Calculated properties

| compound | symmetry | theory | elastic constant C44 [GPa] | Poisson's ratio (Hill average) | longitudinal speed of sound in a polycrystal [km/s] | transverse speed of sound in a polycrystal [km/s] | elastic Debye temperature [K] |
|---|---|---|---|---|---|---|---|
| LaAlBr$_{6}$ | Fm$\bar{3}$m, no. 225 | PBEsol+SOC | 6.31 | 0.320 | 3.853 | 1.982 | 195.4 |